{"formula": "Ta3ReS6", "sg": "P6322", "case": "compare: mixture", "xc": "LDA against the same mixture", "formation energy with respect to competing phases (LDA) [meV per atom]": 21}
{"formula": "LiLuSe2 (lithium lutetium selenide)", "sg": "P4/mmm, No. 123", "xc": "HSE", "magnetic moment [Bohr magnetons per atom]": 0.00}
{"formula": "Hf4SiAsTe3", "sg": "R3m, No. 160", "xc": "r2SCAN+rVV10", "magnetic moment [Bohr magnetons per atom]": 0.00}
{"formula": "PaON", "sg": "Pnma, No. 62", "case": "non-spin-polarized", "xc": "r2SCAN+rVV10", "mean atomic volume [Å3/atom]": 12.4}
{"formula": "MnNiP", "sg": "P4/mmm", "xc": "r2SCAN+rVV10", "volumetric mass density [g/cm³]": 5.23, "cohesive energy [eV atom⁻¹]": 3.95, "DOS(EF) [per eV per atom]": 0.52}
{"formula": "LiGaGe (lithium gallium germanide)", "sg": "P6_3mc, No. 186", "xc": "r2SCAN+rVV10", "elastic shear modulus [GPa]": 49, "Young modulus [GPa]": 117}
{"formula": "NaPt4Bi", "sg": "F-43m", "xc": "r²SCAN", "mean atomic volume [Å3/atom]": 18.3}
{"formula": "RuSbO4", "sg": "I4_1md, No. 109", "xc": "r²SCAN", "formation energy per atom [eV atom⁻¹]": -1.35}